Within transition-state theory on r²SCAN+rVV10, the etch step (*C)SiH3 + *Si-H → *C-*Si + SiH4(g), where the two that stay were already bonded before the step (SiH4 leaving, with a neighbour's H; once the site has reacted with 2 H2) on 4H-SiC(0001) surface with each topmost Si atom terminated by one H atom (lateral cell size: 0.98 nm²) (remark: this method missed its lab check on barriers; on the hexagonally stacked one of this polytype's two terraces) is found to have a lg(k/s⁻¹) for surmounting the energy barrier at 25 °C of -6.4, a lg(k/s⁻¹) for surmounting the energy barrier at 250 °C of 2.2 and a lg(k/s⁻¹) for surmounting the energy barrier at 600 °C of 6.8.